Computed values

| crystal | case | method | remark | oxygen-17 quadrupolar coupling C_Q [MHz] |
|---|---|---|---|---|
| low-density non-crystalline InGaZnO$_4$ (mass density 4.75 g/cm³) | O atom (bonded to 2 Ga and 1 Zn at 1.81 to 1.99 Å), defect-free, quenched sample 6 | r2SCAN with semicore states | such values missed their lab check; a learned potential made the glass | 4.88 |
| amorphous In-Ga-Zn-O (In:Ga:Zn = 2:2:1) | O atom (bonded to 2 In and 1 Ga; 3.06 Å from the defect) at interstitial H (charge -1; as a hydroxyl; nearest metals Ga at 2.5 Å, In at 2.7 Å, Ga at 3.2 Å, In at 3.2 Å and Ga at 3.5 Å) | LAK on r2SCAN geometries | such values missed their lab check; a learned potential made the glass; it may ionize in a larger cell; metals trap two of the electrons, and in HSE06 such forms are almost never as stable as charge +1; includes a lasting rearrangement of the glass | 4.70 |